First-principles data

PET-OMAD-S (machine-learned potential) predicts that niobium tungsten titanium carbide (NbWTi₂C₄) (space group R3m, no. 160) has a Voigt–Reuss–Hill shear modulus of 156.4 GPa, a Young's modulus (Voigt–Reuss–Hill average) of 394.5 GPa, an elastic stiffness constant C11 of 475.9 GPa, an elastic stiffness constant C12 of 153.3 GPa, an elastic stiffness constant C13 of 193.4 GPa and an elastic stiffness constant C33 of 440.8 GPa.